{"formula": "C_O in an amorphous HfO₂/amorphous SiO₂ stack between TiN(001) electrodes with 1.7 excess O per nm²", "case": "in the electrode's outer plane at interface 2 (with the amorphous SiO2), at a site bonded to 1 Si + 1 Ti, 8.6×10¹³ per cm²", "xc": "r²SCAN", "remark": "one site in one model; the defect moves or rebonds away from this site", "shortest bond length of the C atom, to N [Å]": 1.440, "net Bader charge of the C atom [e]": -0.93}